Calculated properties

Within rev-vdW-DF2, the reaction Ru(Me-amd)2(CO)2* → Ru(Me-amd)(CO)2* + Me-amd* on Ru(10-15) precovered with 17.7 Si per nm² (1.69 nm² cell, Me-amd: N,N'-dimethylacetamidinate) (remark: this method missed its lab check on clean surfaces' barriers; the surface itself rearranges; the layer is metastable; DFT didn't follow the whole path) is found to have an activation energy from the adsorbed reactant of 0.31 eV and an apparent activation energy relative to the gas-phase reactant of -2.09 eV.
Within r2SCAN+rVV10//rev-vdW-DF2, the bond-breaking step MoO$_2$Cl$_2$* → MoO$_2$Cl* + Cl* on aluminum-precovered molybdenum (321), 5.4 Al nm⁻² (slab cell with a surface area of 1.11 nm²) (remark: the same calculation in rev-vdW-DF2 missed its lab check on clean surfaces' barriers; it may split as it lands) is found to have an activation energy from the adsorbed reactant of 0.59 eV.
the reaction CF2* → CF* + F* on Rh(100) was studied in RPBE//rev-vdW-DF2, where its activation energy from the adsorbed reactant equals 0.42 eV.